DFT results

Q: What does r2SCAN give for hexagonal YSc6Zr2 (P-6m2)?
A: The electronic density of states at the Fermi level N(E_F) is 0.86 per eV per atom.

Q: What does r2SCAN give for ScCoC (C2/m)?
A: The nearest-neighbour Co–C distance is 1.88 Å and the nearest-neighbour Sc–C distance is 2.30 Å.